MACE-MPA-0 (machine-learned potential) gives CaZn (Pnma) a bulk modulus of 33 GPa.

HISS gives Ca₃Ag₂Sn (P4/mmm) a bulk modulus of 36 GPa.

SevenNet-l3i5 (machine-learned potential) gives Li₄RuO₄ (I4/m) a bulk modulus of 67 GPa.

DFT-PBEsol gives LiAl2B6 (P6/mmm) a bulk modulus of 178 GPa.

DFT-r2SCAN gives Hf3AlN (Cmcm) a bulk modulus of 163 GPa. Measurements on Hf3AlN (phase not stated) find a bulk modulus of 149 GPa (ceramic).

DFT-PBEsol predicts that YTiZr₆Cu₄ (I4mm) has a bulk modulus of 107 GPa.

DFT-PBEsol predicts that purple plague (AuAl2) (Fm-3m) has a bulk modulus of 116 GPa.

N12 gives SrO (P6₃/mmc) (remark: doubtful) a bulk modulus of 76 GPa. In the lab, SrO (rocksalt, Fm-3m) shows a bulk modulus of 88 GPa (adiabatic).

PET-MAD-S 1.6 (machine-learned potential) gives Li₂InAlS₂TeSe (P1) a bulk modulus of 37 GPa.

PET-OMAD-S (machine-learned potential) predicts that Sc₂TeS (P4/mmm) (using the Sc₂TeSe cell parameters) has a bulk modulus of 69 GPa.

SevenNet-l3i5 (machine-learned potential) gives TiIr2 (I41/amd) a bulk modulus of 258 GPa.

PET-OMat-S (machine-learned potential) gives TiNb₃Ga₄ (Pmm2) a bulk modulus of 141 GPa.

MACE-MPA-0 (machine-learned potential) gives RuCo₂IrRh₂Al₆ (Fmm2) a bulk modulus of 207 GPa.

DFT-PBEsol gives CdTa₂Mo (P4/mmm) a bulk modulus of 178 GPa.

PET-OMat-S (machine-learned potential) gives MnCoGa (I4mm) a bulk modulus of 132 GPa.

DFT-r2SCAN predicts that Hf₂TaWCr₈ (P4̄m2) has a bulk modulus of 240 GPa.

PET-OMat-S (machine-learned potential) gives WSnPt2S8 (C2/m) a bulk modulus of 42 GPa.

DFT-r2SCAN gives Mg₂CuAlTe₄ (I4̄2m) a bulk modulus of 45 GPa.

DFT-r2SCAN predicts that Cd4ZnGaN2 (P-6m2) (on the lattice of Co4ZnGaN2) has a bulk modulus of 598 GPa.

SevenNet-l3i5 (machine-learned potential) predicts that VCr₂GaB₄ (Pmmm) has a bulk modulus of 216 GPa.

PET-OMat-S (machine-learned potential) predicts that Rb4AuI2Cl (P-1) has a bulk modulus of 9 GPa.

SevenNet-0 (machine-learned potential) gives SnZn₂F₆ (P6̄2m) a bulk modulus of 67 GPa.

SevenNet-l3i5 (machine-learned potential) gives In₅Ga₂P₆As (R3m) a bulk modulus of 60 GPa.

MACE-MPA-0 (machine-learned potential) predicts that TiV₂Cr (Immm) has a bulk modulus of 152 GPa.

rVV10 gives C₆H₄F₄Br₂N₂ (P1̄) a bulk modulus of 14 GPa.

PET-OMat-S (machine-learned potential) predicts that Mg3Hg2S4Te (Imm2) has a bulk modulus of 48 GPa.

r2SCAN+rVV10 gives Pb₂CdZnO₂S₂ (P3m1) a bulk modulus of 71 GPa.

PET-OMAD-S (machine-learned potential) predicts that MgSnBi₂ (I4̄2d) has a bulk modulus of 34 GPa.

PET-MAD-S 1.6 (machine-learned potential) gives MgCd2ZnS4 (P-42m) (on the lattice of MgCd2ZnSe4) a bulk modulus of 32 GPa.

DFT-r2SCAN predicts that CoPtRu2Al4 (P4mm) has a bulk modulus of 209 GPa.

MACE-MPA-0 (machine-learned potential) predicts that Co₄Fe (R3̄m) has a bulk modulus of 158 GPa.

MACE-MPA-0 (machine-learned potential) predicts that Cd₃HgS₂Te₂ (Pm) has a bulk modulus of 40 GPa.